First-principles data

Task: estimate the LAK on r2SCAN geometries result for an O atom (bonded to 1 In, 1 Ga and 2 Zn; 3.12 Å from the defect) at an O vacancy holding one H (charge -1; as H on metal; the missing O was bonded to 2 In and 2 Zn; nearest metals In at 2.2 Å, In at 2.3 Å, Zn at 2.4 Å, Ga at 2.9 Å and Zn at 3.0 Å) in a-InGaZnO (In:Ga:Zn = 2:1:3) (remark: such values missed their lab check; a learned potential made the glass; it may ionize in a larger cell; metals trap two of the electrons, and in HSE06 such forms are almost never as stable as charge +1).
Answer: electric quadrupole coupling constant C_Q of the O-17 nucleus 2.97 MHz

Q: What does HSE06 on r2SCAN geometries give for an O atom (bonded to 1 In and 2 Ga; 3.77 Å from the defect) at interstitial H (charge -1; as H on metal; nearest metals Ga at 1.5 Å, Ga at 3.0 Å, Ga at 3.0 Å, Ga at 3.2 Å and Ga at 3.3 Å) in amorphous In-Ga oxide (In:Ga = 1:5) (remark: such values missed their lab check; a learned potential made the glass; usually not the lowest form at this charge)?
A: The electric quadrupole coupling constant C_Q of the O-17 nucleus is 5.35 MHz.